According to PET-OMAD-S (machine-learned potential), GeSi3O8 (C2) (+2.4% biaxial strain in the (001) plane) has an energy relative to the unstrained cell of 2.547 meV/atom and a mean in-plane stress, positive in tension of 1.111 GPa.
At the RPBE level, Ta2NaKS6 (P4/mmm, #123) shows a lowest optical phonon at the zone centre (negative if imaginary) of -64.35 cm⁻¹.
At the PBE0@PBE level, β-Ge3N4 (P63/m) (+2% biaxial strain in the (0001) plane, other dimensions held) shows a calculated smallest direct gap of 3.434 eV.
At the DFT-PBEsol level, ZB indium(III) arsenide (+1% uniaxial strain along [001]) shows a density of 5.572 g/cm³, a mean distance to the nearest neighbour of 2.638 Å, a shortest distance from As to its first shell of neighbours of 2.638 Å, a longest distance from As to its first shell of neighbours of 2.638 Å and a mean transverse strain of -0.361 %. In experiments on unstrained InAs (F-43m), the density is 5.61 g/cm³.